Computed values

The (120) surface of MgSnN2 (Pna21) was studied in r2SCAN, where its ionization potential equals 4.67 eV.

Within r2SCAN, a (001)-oriented CsFeMoO₅ surface (P2₁) is found to have an ionization potential of 5.76 eV.

Within r2SCAN, the (110) surface of Y2BC2H (Pnma) is found to have an ionization potential of 3.39 eV.

a (010)-oriented ZnAlSbSe surface (Pca2₁) was studied in r²SCAN+rVV10, where its ionization potential equals 5.17 eV.

Within r2SCAN, a (110)-oriented magnesium aluminate surface (I4̄) is found to have an ionization potential of 6.93 eV.

Within r2SCAN, a (0001)-oriented Al₆WO₁₂ surface (R3̄) is found to have an ionization potential of 7.14 eV.

Within r²SCAN+rVV10, a (0001)-oriented As₉F surface (P3̄) is found to have an ionization potential of 5.71 eV.

The (100) surface of CsCuHfS3 (Pnma) was studied in r2SCAN, where its ionization potential equals 1.21 eV.

Within r2SCAN, a (120)-oriented Na₄CdOF₄ surface (P4₂/m) is found to have an ionization potential of 4.48 eV.

Within r2SCAN, the (100) surface of MoB2O6 (Pmn21) is found to have an ionization potential of 8.80 eV.

Within r²SCAN+rVV10, the (101) surface of TlGaAs2 (I-42d) is found to have an ionization potential of 4.70 eV.

a (110)-oriented FeMoF₆ surface (P2/c) was studied in r²SCAN+U, where its ionization potential equals 6.45 eV.

Within r2SCAN, a (110)-oriented NaGaS₂ surface (I4̄2d) is found to have an ionization potential of 6.02 eV.

a (211)-oriented cubic lanthanum aluminate surface was studied in r2SCAN, where its ionization potential equals 6.50 eV.

Within r²SCAN+U, a (101̄4)-oriented neodymium orthoferrite surface (R3̄c) (remark: 4f levels left out) is found to have an ionization potential of 5.91 eV.

Within r2SCAN, the (10-10) surface of CuZr2N3 (P63/mmc) is found to have an ionization potential of 4.21 eV.